First-principles data

Within HSE, RuScSrBaO6 (space group F-43m, cubic) (remark: not the ground state) is found to have a Poisson's ratio (Voigt–Reuss–Hill average) of 0.252, a v_L (polycrystal) of 7.077 km s⁻¹, a S-wave velocity of the polycrystalline material of 4.076 km s⁻¹ and a Debye temperature (elastic) of 573.2 K.